Computed values

We ran r²SCAN+rVV10 on Mo₂NaO₆Sr(100) [P4/mmm, no. 123] and found that its surface formation energy is 1.70 J m⁻².

When Mg2CdZn2S5 [Cmc21] is calculated with r²SCAN, the mass per unit volume is 3.43 g/cm3, the E_compound − E_competing phases is 17 meV atom⁻¹ and the cohesive energy is 3.43 eV per atom.

We ran r²SCAN on Cu₄Pd₈Y [I4/mmm, no. 139] and found that its formation energy from the elements is -0.34 eV per atom.

We ran r²SCAN+rVV10 on Br₄MgRb₂ [I4/mmm, no. 139] and found that its formation energy from the elements is -1.88 eV per atom.

When the (101) surface of YRhO3 [Pnma] is calculated with r²SCAN (remark: may be polar), the surface formation energy is 2.00 J m⁻².

We ran r²SCAN on the (010) surface of SmTaO4 [C2/c] (remark: 4f levels left out) and found that its IP is 7.59 eV.

When As at infinite dilution in MoSi [P4/nmm, no. 129] is calculated with r²SCAN, the arsenic heat of solution is 0.03 eV, the heat of solution of arsenic at its solubility limit is 0.36 eV and the lattice volume change per dissolved arsenic atom is 2.6 Å³.

We ran a hydrogen-like model (on r²SCAN's band mass) on a phosphorus monovacancy (V_P) in ordered GaAs₀.₈₇₅P₀.₁₂₅ [F-43m, no. 216] (remark: a hydrogen-like estimate) and found that its DD-RSH-CAM donor ionization energy is 0.01 eV and its DD-RSH-CAM depth of the defect's deepest level from the nearer band edge is 0.01 eV.

In experiments on CaMg2Sb2 (P-3m1), the density is 3.95 g/cm³ (Al2CaSi2 type, direct density measurement). We ran r²SCANh on CaMg₂Sb₂ [P-3m1, no. 164] and found that its calculated min. direct gap is 2.42 eV, its calculated band gap in the presence of spin-orbit coupling is 1.41 eV, its mass per unit volume is 3.89 g/cm3 and its E_compound − E_competing phases is -100 meV atom⁻¹.

When the (101) facet of zinc thiogallate (ZnGa₂S₄) [P-42m, no. 111] is calculated with r²SCAN+rVV10 (remark: may be polar), the surface formation energy is 0.90 J m⁻².

We ran r²SCAN on an interstitial boron atom (Bᵢ) in Nb₃Si [I-4, no. 82] and found that its binding energy (BE) of one additional B atom is 0.28 eV, its relaxation volume of one B interstitial is 7.2 Å³ and its M_tot(host cell + one B atom) − M_tot(host cell) is 0.00 μB.

We ran r²SCAN on BiGa₁₅Ir₂₄La₈ [Cmm2, no. 35] and found that its magnetic moment is 0.00 μB per atom.

We ran HSE on potassium fluorohafnate (K₂HfF₆) [Fm-3m, no. 225] and found that its calculated min. direct gap is 9.32 eV and its calculated band gap in the presence of spin-orbit coupling is 9.31 eV.

We ran r²SCAN on Zn2SeS [P-4m2] and found that its ionisation energy of a hydrogen-like donor is 29.1 meV, its hydrogenic donor radius is 27.3 Å and its static dielectric constant for point-charge screening is 9.0.

When Cu₃Mg₂Rh(20-25) [R-3m, no. 166] is calculated with r²SCAN, the surface formation energy is 1.52 J m⁻².

When ScRuSn [I4/mmm] is calculated with r²SCAN, the incompressibility is 93 GPa.

When Sr at infinite dilution in CZr₃ [R-3m, no. 166] is calculated with r²SCAN, the strontium heat of solution is 1.48 eV, the heat of solution of strontium at its solubility limit is 1.48 eV and the lattice volume change per dissolved strontium atom is 12.0 Å³.

When BaH₆NaRh [F-43m, no. 216] is calculated with r²SCAN, the ionisation energy of a hydrogen-like donor is 159.25 meV, the hydrogenic donor radius is 5.3 Å and the static dielectric constant for point-charge screening is 9.5.

When ScTiSn [P4/nmm] is calculated with r²SCAN (remark: the magnetic order is undecided), the highest magnetic moment on any atom is 0.81 μB, the Js is 0.00 T, the abs((N_↑ − N_↓)/(N_↑ + N_↓)) at EF is 0.00 % and the energy change from FM to the most stable non-FM ordering is -5 meV per magnetic atom.

When Au₃SiSr₂ [Cm, no. 8] is calculated with r²SCAN, the shear modulus G is 28 GPa and the modulus of elasticity is 72 GPa.

When ordered Zr₀.₇₅Ti₀.₂₅Zn [P4/mmm, no. 123] is calculated with r²SCAN, the magnetic moment is 0.00 μB per atom.

When PbSn₄Te₅ [I4/mmm, no. 139] is calculated with HSE, the calculated bandgap is 0.35 eV.

We ran r²SCAN+rVV10 on Hf5CuSb3 [P63/mcm] and found that its mass per unit volume is 12.29 g/cm3, its E_compound − E_competing phases is -28 meV atom⁻¹, its cohesive energy is 5.68 eV per atom and its density of states at the Fermi level is 0.41 per eV per atom.

We ran r²SCAN on the (101) surface of YZr3N4 [C2/m] and found that its r²SCAN adsorption energy E_ads of molecularly adsorbed H₂O is -0.68 eV.

When Ag₂Nb₄O₁₁(100) [Cc, no. 9] is calculated with r²SCAN (remark: from the mean of two faces 0.9 eV apart), the electron affinity χ from a semilocal functional is 5.08 eV and the semilocal ionization energy is 7.72 eV.

We ran r²SCAN+rVV10 on the (010) surface of CsTmCdTe3 [Cmcm] (remark: 4f levels left out) and found that its IP is 2.77 eV.

When O₈Ta₂TiZn(001) [P2, no. 3] is calculated with r²SCAN, the surface formation energy is 1.80 J m⁻².

When AlPtTi [P6₃/mmc, no. 194] is calculated with GGA-PBEsol, the incompressibility is 174 GPa.

We ran r²SCAN on CuN₁₆Pt₇ [R-3, no. 148] and found that its formation energy from the elements is 0.41 eV per atom.

We ran r²SCAN on Lu3NiRh2 [P4/mmm] and found that its average volume per atom is 18.2 Å³/atom.

We ran r²SCAN+rVV10 on CdHg₆ [P4/mmm, no. 123] and found that its magnetic moment is 0.00 μB per atom.

We ran r²SCAN+U on Mg₇MnMo₁₆O₃₂ [I-42m, no. 121] and found that its mass per unit volume is 5.55 g/cm3 and its E_compound − E_competing phases is 0 meV atom⁻¹.